Simulation summary

Formula & Symmetry & Theory & Result \\
\hline
C$_5$H$_8$BF$_3$N$_2$ & P2$_1$/m, no. 11 & r2SCAN+rVV10 & average volume of carbon atoms by Bader partitioning 9.6 Å^3; average volume of hydrogen atoms by Bader partitioning 5.9 Å^3; average volume of boron atoms by Bader partitioning 1.2 Å^3; average volume of nitrogen atoms by Bader partitioning 10.9 Å^3; average volume of fluorine atoms by Bader partitioning 15.9 Å^3 \\
Rb$_2$HgZr$_3$O$_8$ & R3m, no. 160 & DFT (r2SCAN) & average volume of rubidium atoms by Bader partitioning 27.6 Å^3; average volume of mercury atoms by Bader partitioning 24.1 Å^3; average volume of zirconium atoms by Bader partitioning 10.5 Å^3; average volume of oxygen atoms by Bader partitioning 16.4 Å^3 \\
Fe3Ni & P4/mmm & DFT (r2SCAN) & average volume of iron atoms by Bader partitioning 11.3 Å^3; average volume of nickel atoms by Bader partitioning 12.3 Å^3 \\
Y$_2$CoAs & Amm2, no. 38 & DFT (r2SCAN) & average volume of yttrium atoms by Bader partitioning 16.7 Å^3; average volume of cobalt atoms by Bader partitioning 25.0 Å^3; average volume of arsenic atoms by Bader partitioning 28.2 Å^3 \\